Formula; Space group; Theory; Result
wurtzite-derived Zn3MoN4; -; r2SCAN; "elastic constant (C44) 57.2 GPa; elastic constant (C55) 58.8 GPa; elastic constant (C66) 61.5 GPa"
(H3O)Al(H5O2)F5·2H2O; Pc, monoclinic; r2SCAN+rVV10 and r2SCAN; "elastic constant (C11) 71.4 GPa; elastic constant (C12) 18.5 GPa; elastic constant (C13) 17.9 GPa; elastic constant (C22) 81.4 GPa; elastic constant (C23) 22.1 GPa; elastic constant (C33) 62.1 GPa"
GeO; Pca21; r2SCAN+rVV10 and r2SCAN; "elastic constant (C11) 65.7 GPa; elastic constant (C12) 4.5 GPa; elastic constant (C13) -3.1 GPa; elastic constant (C22) 32.8 GPa; elastic constant (C23) 12.4 GPa; elastic constant (C33) 107 GPa"
SrGaAsO; P63mc, hexagonal; r2SCAN; "elastic constant (C11) 133 GPa; elastic constant (C12) 48.1 GPa; elastic constant (C13) 35.0 GPa; elastic constant (C33) 96.2 GPa; elastic constant (C44) 35.0 GPa"
half-Heusler titanium cobalt antimonide; F-43m, cubic; r2SCAN; "elastic constant (C11) 290 GPa; elastic constant (C12) 87.2 GPa; elastic constant (C44) 75.4 GPa"
Ba2YInS5; Cmc21, orthorhombic; r2SCAN+rVV10 and r2SCAN; "elastic constant (C44) 24.7 GPa; elastic constant (C55) 36.2 GPa; elastic constant (C66) 30.7 GPa"
Y2Ag2Te3S; Cm, monoclinic; r2SCAN+rVV10 and r2SCAN; "elastic constant (C44) 29.1 GPa; elastic constant (C55) 25.7 GPa; elastic constant (C66) 19.7 GPa; elastic constant (C15) -0.6 GPa; elastic constant (C25) -0.7 GPa; elastic constant (C35) -0.8 GPa"
BiGaTe; Cm, monoclinic; r2SCAN+rVV10 and r2SCAN; "elastic constant (C44) 19.3 GPa; elastic constant (C55) 12.0 GPa; elastic constant (C66) 7.6 GPa; elastic constant (C15) 0.7 GPa; elastic constant (C25) -3.2 GPa; elastic constant (C35) -9.3 GPa"
CuBeGaSe3; Cm, monoclinic; r2SCAN; "elastic constant (C11) 139 GPa; elastic constant (C12) 36.2 GPa; elastic constant (C13) 44.7 GPa; elastic constant (C22) 125 GPa; elastic constant (C23) 50.9 GPa; elastic constant (C33) 126 GPa"
Ba2GeSi3O10; P21, monoclinic; r2SCAN; "elastic constant (C44) 34.3 GPa; elastic constant (C55) 33.1 GPa; elastic constant (C66) 30.1 GPa; elastic constant (C15) -0.4 GPa; elastic constant (C25) -0.4 GPa; elastic constant (C35) -2.0 GPa"
ZnBeSi2N4; I-4, tetragonal; r2SCAN; elastic constant (C16) -1.3 GPa
CoIn2SnO6; R3, rhombohedral; r2SCAN+U and HSE06; "elastic constant (C11) 297 GPa; elastic constant (C12) 157 GPa; elastic constant (C13) 111 GPa; elastic constant (C33) 225 GPa; elastic constant (C44) 62.0 GPa; elastic constant (C14) 11.3 GPa"
InSnMoO6; P42nm, tetragonal; r2SCAN+U and HSE06; "elastic constant (C11) 267 GPa; elastic constant (C12) 182 GPa; elastic constant (C13) 160 GPa; elastic constant (C33) 402 GPa; elastic constant (C44) 95.1 GPa; elastic constant (C66) 188 GPa"
tungsten oxytetrafluoride; I4, tetragonal; r2SCAN+rVV10 and r2SCAN; elastic constant (C16) 2.8 GPa
CuV3O8; Cm, monoclinic; PBEsol+U; "elastic constant (C11) 168 GPa; elastic constant (C12) 122 GPa; elastic constant (C13) 45.1 GPa; elastic constant (C22) 202 GPa; elastic constant (C23) 30.4 GPa; elastic constant (C33) 25.2 GPa"
AGGS; I-4, tetragonal; r2SCAN; "elastic constant (C11) 59.4 GPa; elastic constant (C12) 21.9 GPa; elastic constant (C13) 36.5 GPa; elastic constant (C33) 56.5 GPa; elastic constant (C44) 27.0 GPa; elastic constant (C66) 22.5 GPa"